Computed values

At the r²SCAN+D4 level, triclinic Pt₂COCl₄ (#2) shows a lattice energy of 176.0 kJ mol⁻¹. At the r²SCAN+D4 level, triclinic W₃O₂Cl₁₄ (#2) shows a lattice energy of 153.5 kJ mol⁻¹. According to r²SCAN+rVV10, orthorhombic NO₂Br (#62) has a lattice energy of 39.8 kJ mol⁻¹ and a lattice energy without the van der Waals correction of 15.7 kJ mol⁻¹. At the r²SCAN+rVV10 level, triclinic Hg₇O₆Cl₂ (#2) shows a lattice energy of 580.4 kJ mol⁻¹. At the r²SCAN+D4 level, monoclinic cyanuric chloride (#15) shows a lattice energy of 76.6 kJ mol⁻¹. According to r²SCAN+D4, orthorhombic arsenic trifluoride (#33) has a lattice energy of 57.7 kJ mol⁻¹. According to r²SCAN+D4, triclinic Au(AsF₆)F₂ (#2) has a lattice energy of 126.4 kJ mol⁻¹. According to r²SCAN+D4, triclinic As₆O₅Cl₈ (#1) has a lattice energy of 162.3 kJ mol⁻¹. At the r²SCAN+D4 level, orthorhombic SiAsH₅ (#36) shows a lattice energy of 32.8 kJ mol⁻¹. According to r²SCAN+D4, triclinic C₅H₂N₃Cl (#1) has a lattice energy of 79.7 kJ mol⁻¹. According to r²SCAN+D4, cubic germanium tetrafluoride (#217) has a lattice energy of 49.3 kJ mol⁻¹. According to rev-vdW-DF2, orthorhombic mercury(II) chloride (#62) has a lattice energy of 74.3 kJ mol⁻¹. According to r²SCAN+D4, orthorhombic seleninyl fluoride (#29) has a lattice energy of 70.4 kJ mol⁻¹. According to r²SCAN+rVV10, Se3I2Br2 (P-1) has a lattice energy of 254.0 kJ mol⁻¹. According to rev-vdW-DF2, AuGaCl4 (C2/m) has a lattice energy of 106.5 kJ mol⁻¹. According to r²SCAN+D4, triclinic Hg₅O₄Cl₂ (#2) has a lattice energy of 357.1 kJ mol⁻¹. At the r²SCAN+D4 level, cubic tetraarsenic hexoxide shows a lattice energy of 128.7 kJ mol⁻¹. According to r²SCAN+D4, cubic antimony(III) oxide has a lattice energy of 213.6 kJ mol⁻¹. At the r²SCAN+D4 level, tetragonal sulfur dibromide (#122) shows a lattice energy of 51.2 kJ mol⁻¹. At the r²SCAN+D4 level, triclinic P₂S₈ (#1) shows a lattice energy of 145.3 kJ mol⁻¹. According to r²SCAN+D4, monoclinic tetraphosphorus octoxide (#15) has a lattice energy of 123.3 kJ mol⁻¹ and a lattice energy without the van der Waals correction of 60.1 kJ mol⁻¹. At the r²SCAN+D4 level, monoclinic aluminium chloride (#14) shows a lattice energy of 72.1 kJ mol⁻¹. According to r²SCAN+D4, Si2Te3I2 (P-1) has a lattice energy of 168.4 kJ mol⁻¹. At the r²SCAN+D4 level, orthorhombic sulfur dichloride (#19) shows a lattice energy of 46.1 kJ mol⁻¹ and a lattice energy without the van der Waals correction of 24.3 kJ mol⁻¹.